Rh2CaGe2 [P4/nmm]
functional: r2SCAN meta-GGA
ε2 at 3 eV excluding the intraband (Drude) term: 7.8
ε2 at 5 eV excluding the intraband (Drude) term: 6.2

Zn5Mg4 [I4/mmm]
functional: r2SCAN meta-GGA
ε2 at 0.5 eV excluding the intraband (Drude) term: 143
ε2 at 0.75 eV excluding the intraband (Drude) term: 95
ε2 at 1 eV excluding the intraband (Drude) term: 61
ε2 at 1.25 eV excluding the intraband (Drude) term: 34
ε2 at 1.5 eV excluding the intraband (Drude) term: 25
ε2 at 2 eV excluding the intraband (Drude) term: 19

Pd7Hf3 [C2/m]
functional: r2SCAN meta-GGA
ε2 at 0.5 eV excluding the intraband (Drude) term: 39
ε2 at 0.75 eV excluding the intraband (Drude) term: 26
ε2 at 1 eV excluding the intraband (Drude) term: 27
ε2 at 1.25 eV excluding the intraband (Drude) term: 27
ε2 at 1.5 eV excluding the intraband (Drude) term: 22
ε2 at 2 eV excluding the intraband (Drude) term: 19

NbInNiSe3 [P21/m]
functional: r2SCAN meta-GGA
ε2 at 0.5 eV excluding the intraband (Drude) term: 15
ε2 at 0.75 eV excluding the intraband (Drude) term: 8.2
ε2 at 1 eV excluding the intraband (Drude) term: 6.5
ε2 at 1.25 eV excluding the intraband (Drude) term: 9.4
ε2 at 1.5 eV excluding the intraband (Drude) term: 8.5
ε2 at 2 eV excluding the intraband (Drude) term: 12

Ti4Ru [R-3m]
functional: r2SCAN meta-GGA
ε2 at 0.5 eV excluding the intraband (Drude) term: 49
ε2 at 0.75 eV excluding the intraband (Drude) term: 39
ε2 at 1 eV excluding the intraband (Drude) term: 28
ε2 at 1.25 eV excluding the intraband (Drude) term: 24
ε2 at 1.5 eV excluding the intraband (Drude) term: 27
ε2 at 2 eV excluding the intraband (Drude) term: 29

Nb14TaGe [P4/mmm]
functional: r2SCAN meta-GGA
ε2 at 0.5 eV excluding the intraband (Drude) term: 93
ε2 at 0.75 eV excluding the intraband (Drude) term: 65
ε2 at 1 eV excluding the intraband (Drude) term: 52
ε2 at 1.25 eV excluding the intraband (Drude) term: 35
ε2 at 1.5 eV excluding the intraband (Drude) term: 28
ε2 at 2 eV excluding the intraband (Drude) term: 20

InPdRhLi [F-43m]
functional: r2SCAN meta-GGA
ε2 at 3 eV excluding the intraband (Drude) term: 10
ε2 at 5 eV excluding the intraband (Drude) term: 4.2

NiB4 [Cm]
functional: r2SCAN meta-GGA
ε2 at 0.5 eV excluding the intraband (Drude) term: 23
ε2 at 0.75 eV excluding the intraband (Drude) term: 43
ε2 at 1 eV excluding the intraband (Drude) term: 27
ε2 at 1.25 eV excluding the intraband (Drude) term: 20
ε2 at 1.5 eV excluding the intraband (Drude) term: 14
ε2 at 2 eV excluding the intraband (Drude) term: 9.9

AlAg15Mg4 [P4/mmm]
functional: r2SCAN meta-GGA
ε2 at 3 eV excluding the intraband (Drude) term: 6.2
ε2 at 5 eV excluding the intraband (Drude) term: 3.4

NbZn13 [C2/m]
functional: r2SCAN meta-GGA
ε2 at 0.5 eV excluding the intraband (Drude) term: 74
ε2 at 0.75 eV excluding the intraband (Drude) term: 60
ε2 at 1 eV excluding the intraband (Drude) term: 47
ε2 at 1.25 eV excluding the intraband (Drude) term: 46
ε2 at 1.5 eV excluding the intraband (Drude) term: 39
ε2 at 2 eV excluding the intraband (Drude) term: 32

Zn4Au2Sr3 [C2/m]
functional: r2SCAN meta-GGA
ε2 at 0.5 eV excluding the intraband (Drude) term: 67
ε2 at 0.75 eV excluding the intraband (Drude) term: 29
ε2 at 1 eV excluding the intraband (Drude) term: 14
ε2 at 1.25 eV excluding the intraband (Drude) term: 12
ε2 at 1.5 eV excluding the intraband (Drude) term: 16
ε2 at 2 eV excluding the intraband (Drude) term: 9.8

ScIrCuSi2 [I-4m2]
functional: r2SCAN meta-GGA
ε2 at 3 eV excluding the intraband (Drude) term: 10
ε2 at 5 eV excluding the intraband (Drude) term: 8.9

IrMg2Si2 [C2/m]
functional: r2SCAN meta-GGA
ε2 at 3 eV excluding the intraband (Drude) term: 16
ε2 at 5 eV excluding the intraband (Drude) term: 8.0

Ga3In3ZnGe2 [P-62m]
functional: r2SCAN meta-GGA
ε2 at 0.5 eV excluding the intraband (Drude) term: 163
ε2 at 0.75 eV excluding the intraband (Drude) term: 96
ε2 at 1 eV excluding the intraband (Drude) term: 99
ε2 at 1.25 eV excluding the intraband (Drude) term: 74
ε2 at 1.5 eV excluding the intraband (Drude) term: 59
ε2 at 2 eV excluding the intraband (Drude) term: 37

Tl2AuFr [Cmcm]
functional: r2SCAN meta-GGA
ε2 at 0.5 eV excluding the intraband (Drude) term: 34
ε2 at 0.75 eV excluding the intraband (Drude) term: 13
ε2 at 1 eV excluding the intraband (Drude) term: 10
ε2 at 1.25 eV excluding the intraband (Drude) term: 13
ε2 at 1.5 eV excluding the intraband (Drude) term: 17
ε2 at 2 eV excluding the intraband (Drude) term: 12

Ni2Ca2Ge3 [Cmcm]
functional: r2SCAN meta-GGA
ε2 at 0.5 eV excluding the intraband (Drude) term: 36
ε2 at 0.75 eV excluding the intraband (Drude) term: 25
ε2 at 1 eV excluding the intraband (Drude) term: 23
ε2 at 1.25 eV excluding the intraband (Drude) term: 25
ε2 at 1.5 eV excluding the intraband (Drude) term: 21
ε2 at 2 eV excluding the intraband (Drude) term: 12